First-principles data

Ba4Ca5 in I4/mmm, neutral Ca interstitial, 27-atom cell by DFT-PBEsol → DOS within ~0.4 eV of E<sub>F</sub> 1.567 states/eV per atom
Cs<sub>5</sub>Nb<sub>2</sub>S<sub>4</sub>Br<sub>9</sub> in Immm, neutral Nb self-interstitial (Nb<sub>i</sub>), 40-atom cell, chemical potentials of the pure elements by vdW-DF2 (remark: doubtful: it includes the strain energy of another functional's geometry) → formation energy E<sub>f</sub> -0.7 eV
Rb<sub>2</sub>KPdF<sub>6</sub> in I4/m, neutral F self-interstitial (F<sub>i</sub>), 30-atom cell, chemical potentials of the pure elements by DFT-HSE06 (remark: doubtful: it includes the strain energy of another functional's geometry) → formation energy E<sub>f</sub> -0.9 eV
LaYSc<sub>6</sub> in P-6m2, neutral La-on-Sc antisite defect (La<sub>Sc</sub>) (site 2 of 2), supercell of 24 atoms by DFT-PBEsol → DOS within ~0.4 eV of E<sub>F</sub> 1.609 states/eV per atom
Ti<sub>3</sub>TaMn<sub>2</sub> in P4/mmm by DFT-PBEsol → bulk modulus 179 GPa
Hf<sub>2</sub>Ni<sub>2</sub>Ga in P4/mbm, (100) surface, thickness t = 10.3 Å by r²SCAN-L → DOS within ~0.2 eV of E<sub>F</sub> 0.822 states/eV per atom
CuHgO<sub>2</sub> in C2/m, (010) surface, thickness t = 6.0 Å by DFT-r2SCAN → ionization potential (IP) 5.2 eV
ordered Hf<sub>1.5</sub>Ti<sub>0.5</sub>N<sub>2</sub>Se in Cm by DFT-HSE06 → calculated VBM–CBM gap 0.9 eV
In<sub>8</sub>N<sub>3</sub>As<sub>5</sub> in I-4m2, neutral As vacancy defect (Vac<sub>As</sub>) (site 1 of 2), supercell of 32 atoms by DFT-PBEsol → DOS within ~0.4 eV of E<sub>F</sub> 0.240 states/eV per atom
AuGaTe<sub>2</sub> in Ibam, 2D sheet, 1L nanosheet by PBEsol+D3 → ionization potential (IP) 5.2 eV
CdAt<sub>2</sub>, neutral At-on-Cd antisite defect (At<sub>Cd</sub>) in a sheet, At-rich limit, 36-atom supercell by DFT-PBEsol → formation energy E<sub>f</sub> 1.0 eV
GaAlBN3 in P21, neutral Ga vacancy, 36-atom cell by DFT-r2SCAN → average outward movement of the atoms coordinating the defect site 0.156 Å, largest host-atom relaxation distance 0.202 Å